DFT results

At the r2SCAN level, Ir2TiAl (I4/mmm) shows an imaginary part of the dielectric constant due to interband transitions at 0.5 eV of 0.29, an imaginary part of the dielectric constant due to interband transitions at 0.75 eV of 1.3, an imaginary part of the dielectric constant due to interband transitions at 1 eV of 3.3, an imaginary part of the dielectric constant due to interband transitions at 1.25 eV of 5.6, an imaginary part of the dielectric constant due to interband transitions at 1.5 eV of 9.3 and an imaginary part of the dielectric constant due to interband transitions at 2 eV of 16.
According to r2SCAN, CuPt2B2 (No. 139) has an imaginary part of the dielectric constant due to interband transitions at 0.5 eV of 11, an imaginary part of the dielectric constant due to interband transitions at 0.75 eV of 18, an imaginary part of the dielectric constant due to interband transitions at 1 eV of 5.7, an imaginary part of the dielectric constant due to interband transitions at 1.25 eV of 5.9, an imaginary part of the dielectric constant due to interband transitions at 1.5 eV of 12 and an imaginary part of the dielectric constant due to interband transitions at 2 eV of 19.
According to r2SCAN, RhPd2Ga8 (C2/m) has an imaginary part of the dielectric constant due to interband transitions at 0.5 eV of 62, an imaginary part of the dielectric constant due to interband transitions at 0.75 eV of 55, an imaginary part of the dielectric constant due to interband transitions at 1 eV of 43, an imaginary part of the dielectric constant due to interband transitions at 1.25 eV of 39, an imaginary part of the dielectric constant due to interband transitions at 1.5 eV of 33 and an imaginary part of the dielectric constant due to interband transitions at 2 eV of 22.
According to r2SCAN, Sc6P2S (P21/c) has an imaginary part of the dielectric constant due to interband transitions at 3 eV of 9.3 and an imaginary part of the dielectric constant due to interband transitions at 5 eV of 7.7.
According to r2SCAN, Y$_{2}$Zn$_{6}$Sn$_{3}$ (P$\bar{6}$2m) has an imaginary part of the dielectric constant due to interband transitions at 0.5 eV of 4.2, an imaginary part of the dielectric constant due to interband transitions at 0.75 eV of 22, an imaginary part of the dielectric constant due to interband transitions at 1 eV of 23, an imaginary part of the dielectric constant due to interband transitions at 1.25 eV of 29, an imaginary part of the dielectric constant due to interband transitions at 1.5 eV of 42 and an imaginary part of the dielectric constant due to interband transitions at 2 eV of 43.
According to r2SCAN, Co2RhIr (I-4m2) has an imaginary part of the dielectric constant due to interband transitions at 3 eV of 19 and an imaginary part of the dielectric constant due to interband transitions at 5 eV of 6.5.
At the r2SCAN+rVV10 level, Ba$_{2}$Zn (I4/mmm) shows an imaginary part of the dielectric constant due to interband transitions at 0.5 eV of 24, an imaginary part of the dielectric constant due to interband transitions at 0.75 eV of 26, an imaginary part of the dielectric constant due to interband transitions at 1 eV of 24, an imaginary part of the dielectric constant due to interband transitions at 1.25 eV of 20, an imaginary part of the dielectric constant due to interband transitions at 1.5 eV of 17 and an imaginary part of the dielectric constant due to interband transitions at 2 eV of 8.8.
According to r2SCAN, LaMnFeC2 (I-4m2) has an imaginary part of the dielectric constant due to interband transitions at 3 eV of 12 and an imaginary part of the dielectric constant due to interband transitions at 5 eV of 11.
At the r2SCAN level, Sr$_{3}$Ag$_{4}$Sn$_{4}$ (Immm) shows an imaginary part of the dielectric constant due to interband transitions at 3 eV of 7.0 and an imaginary part of the dielectric constant due to interband transitions at 5 eV of 5.0.
According to r2SCAN, VCuSi2 (P4/nmm) has an imaginary part of the dielectric constant due to interband transitions at 0.5 eV of 11, an imaginary part of the dielectric constant due to interband transitions at 0.75 eV of 26, an imaginary part of the dielectric constant due to interband transitions at 1 eV of 28, an imaginary part of the dielectric constant due to interband transitions at 1.25 eV of 25, an imaginary part of the dielectric constant due to interband transitions at 1.5 eV of 27 and an imaginary part of the dielectric constant due to interband transitions at 2 eV of 28.
According to r2SCAN, CrMnAl$_{4}$ (P4/mmm) has an imaginary part of the dielectric constant due to interband transitions at 3 eV of 24 and an imaginary part of the dielectric constant due to interband transitions at 5 eV of 12.
At the r2SCAN level, Sc$_{8}$AsSe$_{3}$S$_{4}$ (R$\bar{3}$m) shows an imaginary part of the dielectric constant due to interband transitions at 0.5 eV of 38, an imaginary part of the dielectric constant due to interband transitions at 0.75 eV of 16, an imaginary part of the dielectric constant due to interband transitions at 1 eV of 19, an imaginary part of the dielectric constant due to interband transitions at 1.25 eV of 15, an imaginary part of the dielectric constant due to interband transitions at 1.5 eV of 9.2 and an imaginary part of the dielectric constant due to interband transitions at 2 eV of 4.3.
At the r2SCAN level, Ti$_{2}$MoNi$_{9}$ (P4/mmm) shows an imaginary part of the dielectric constant due to interband transitions at 0.5 eV of 45, an imaginary part of the dielectric constant due to interband transitions at 0.75 eV of 28, an imaginary part of the dielectric constant due to interband transitions at 1 eV of 34, an imaginary part of the dielectric constant due to interband transitions at 1.25 eV of 44, an imaginary part of the dielectric constant due to interband transitions at 1.5 eV of 46 and an imaginary part of the dielectric constant due to interband transitions at 2 eV of 51.
At the r2SCAN level, SnAs$_{3}$ (R$\bar{3}$m) shows an imaginary part of the dielectric constant due to interband transitions at 0.5 eV of 12, an imaginary part of the dielectric constant due to interband transitions at 0.75 eV of 36, an imaginary part of the dielectric constant due to interband transitions at 1 eV of 13, an imaginary part of the dielectric constant due to interband transitions at 1.25 eV of 13, an imaginary part of the dielectric constant due to interband transitions at 1.5 eV of 14 and an imaginary part of the dielectric constant due to interband transitions at 2 eV of 18.
At the r2SCAN level, CaAg$_{3}$Au (I4mm) shows an imaginary part of the dielectric constant due to interband transitions at 3 eV of 4.0 and an imaginary part of the dielectric constant due to interband transitions at 5 eV of 4.5.
According to r2SCAN, TiTa$_{2}$C$_{2}$ (C2/c) has an imaginary part of the dielectric constant due to interband transitions at 3 eV of 12 and an imaginary part of the dielectric constant due to interband transitions at 5 eV of 11.
According to r2SCAN, Y$_{3}$ZrPt$_{12}$ (P4/mmm) has an imaginary part of the dielectric constant due to interband transitions at 3 eV of 22 and an imaginary part of the dielectric constant due to interband transitions at 5 eV of 11.
According to r2SCAN, Y$_{2}$Ni$_{3}$CuP$_{4}$ (P$\bar{4}$m2) has an imaginary part of the dielectric constant due to interband transitions at 0.5 eV of 46, an imaginary part of the dielectric constant due to interband transitions at 0.75 eV of 44, an imaginary part of the dielectric constant due to interband transitions at 1 eV of 32, an imaginary part of the dielectric constant due to interband transitions at 1.25 eV of 20, an imaginary part of the dielectric constant due to interband transitions at 1.5 eV of 17 and an imaginary part of the dielectric constant due to interband transitions at 2 eV of 18.
At the r2SCAN level, Rh$_{5}$Ga$_{2}$Al (Pbam) shows an imaginary part of the dielectric constant due to interband transitions at 3 eV of 13 and an imaginary part of the dielectric constant due to interband transitions at 5 eV of 6.3.
At the r2SCAN level, La$_{2}$PtCu$_{3}$Al$_{4}$ (P$\bar{4}$m2) shows an imaginary part of the dielectric constant due to interband transitions at 0.5 eV of 85, an imaginary part of the dielectric constant due to interband transitions at 0.75 eV of 46, an imaginary part of the dielectric constant due to interband transitions at 1 eV of 29, an imaginary part of the dielectric constant due to interband transitions at 1.25 eV of 23, an imaginary part of the dielectric constant due to interband transitions at 1.5 eV of 19 and an imaginary part of the dielectric constant due to interband transitions at 2 eV of 13.
At the r2SCAN level, La$_{2}$Zn$_{2}$Al$_{3}$ (C2/m) shows an imaginary part of the dielectric constant due to interband transitions at 3 eV of 14 and an imaginary part of the dielectric constant due to interband transitions at 5 eV of 8.3.
At the r2SCAN level, ThPt4Ge12 (Im-3) shows an imaginary part of the dielectric constant due to interband transitions at 3 eV of 23 and an imaginary part of the dielectric constant due to interband transitions at 5 eV of 9.5.
According to r2SCAN, ScMgNb (P4/nmm) has an imaginary part of the dielectric constant due to interband transitions at 3 eV of 15 and an imaginary part of the dielectric constant due to interband transitions at 5 eV of 6.6.
At the r2SCAN level, ScRuSn (I4/mmm) shows an imaginary part of the dielectric constant due to interband transitions at 3 eV of 14 and an imaginary part of the dielectric constant due to interband transitions at 5 eV of 9.1.
According to r2SCAN, Zn$_{2}$Al$_{2}$Sn (I4/mmm) has an imaginary part of the dielectric constant due to interband transitions at 3 eV of 11 and an imaginary part of the dielectric constant due to interband transitions at 5 eV of 1.9.
At the r2SCAN level, Tb$_{2}$Ni$_{5}$C$_{3}$ (P4/mbm) shows an imaginary part of the dielectric constant due to interband transitions at 3 eV of 10 and an imaginary part of the dielectric constant due to interband transitions at 5 eV of 7.1.
At the r2SCAN level, Nb$_{3}$VC$_{2}$P$_{2}$ (P3m1) shows an imaginary part of the dielectric constant due to interband transitions at 3 eV of 15 and an imaginary part of the dielectric constant due to interband transitions at 5 eV of 11.
According to r2SCAN, ScCo4Al (F-43m) has an imaginary part of the dielectric constant due to interband transitions at 3 eV of 14 and an imaginary part of the dielectric constant due to interband transitions at 5 eV of 9.8.
At the r2SCAN level, Sr$_{2}$PdPt (P2$_{1}$/m) shows an imaginary part of the dielectric constant due to interband transitions at 3 eV of 10 and an imaginary part of the dielectric constant due to interband transitions at 5 eV of 5.0.
At the r2SCAN level, LiSc$_{2}$SnO (P4/mmm) shows an imaginary part of the dielectric constant due to interband transitions at 0.5 eV of 17, an imaginary part of the dielectric constant due to interband transitions at 0.75 eV of 15, an imaginary part of the dielectric constant due to interband transitions at 1 eV of 11, an imaginary part of the dielectric constant due to interband transitions at 1.25 eV of 9.3, an imaginary part of the dielectric constant due to interband transitions at 1.5 eV of 9.8 and an imaginary part of the dielectric constant due to interband transitions at 2 eV of 12.
According to r2SCAN, Ca$_{2}$Zn$_{3}$AlGe$_{4}$ (P$\bar{4}$m2) has an imaginary part of the dielectric constant due to interband transitions at 3 eV of 24 and an imaginary part of the dielectric constant due to interband transitions at 5 eV of 7.0.
According to r2SCAN, Sc$_{2}$Ni$_{2}$In (Cmmm) has an imaginary part of the dielectric constant due to interband transitions at 3 eV of 13 and an imaginary part of the dielectric constant due to interband transitions at 5 eV of 7.4.